monoclinic Pd3Rb2P2 [C2] by r2SCAN+rVV10 => real relative permittivity (n² − k²) at 633 nm 3.2, imaginary dielectric function ε_2(633 nm) 7.7
CaLa3Zn4 [P4/mmm] by DFT (r2SCAN) => unscreened free-electron (Drude) plasma energy 3.42 eV, smallest eigenvalue of the unscreened plasma frequency tensor 3.28 eV, energy of the lowest-lying plasmon 11.62 eV, Q_LSP (−ε′/ε″) at 633 nm 0.27, solar-weighted absorptance of an optically thick sample 37 %, fraction of daylight transmitted by a 10-nm-thick film 22 %
cubic PuScBa2O6 [Fm-3m] by DFT (r2SCAN) => effective valence band density of states (300 K) 3.6e+20 per cm³, spacing between the uppermost valence band and the next one of like spin 0.03 eV, energy distance to the opposite-spin VBM 1.26 eV
Bi2GeS4 [R-3m] by r2SCAN shifted to the HSE06 gap+SOC => calculated onset energy in excess of the band gap E_g 0.14 eV, E_onset (direct absorption, α = 10/μm) 1.47 eV, direct-transition absorption coefficient α(589 nm) 37 per μm, limiting efficiency of a 0.5-micrometre-thick solar cell based on the direct absorption spectrum 22.5 %
trigonal Sn2Ag2Ca3P4 [P-3m1] by r2SCAN+rVV10 => atomic volume 23.4 Å³/atom
tetragonal Al3Co2Mn [P4/mmm] by DFT (r2SCAN) (remark: metallic, and in good metals electrons carry most of the heat) => κ_e at 300 K (Wiedemann–Franz, PBEsol) 49 W/m-K, bulk/shear modulus ratio 1.22, longitudinal sound velocity 6.84 km/s, speed of sound (transverse waves) 4.29 km/s, average sound velocity 4.72 km/s, Debye characteristic temperature 613 K, amorphous limit of the lattice thermal conductivity 1.6 W/m-K
monoclinic Zr4FeS8 [C2/m] by DFT (r2SCAN) => maximum spin moment within an atomic sphere 3.07 Bohr magnetons
monoclinic Sn3AsS6 [P2_1/m] by hybrid DFT (HSE06) => calculated electronic band gap 0.00 eV